DFT results

crystal & symmetry & functional & unscreened plasma energy of free electrons [eV] & least unscreened plasma energy over polarisations [eV] & lowest plasmon [eV] & plasmonic quality −ε1/ε2 at 633 nm & sunlight absorbed by an opaque piece [%] & daylight through a 10 nm film [%] \\
\hline
YbCuAl & P-62m & r2SCAN & 3.63 & 3.30 & 14.16 & 0.42 & 36 & 31 \\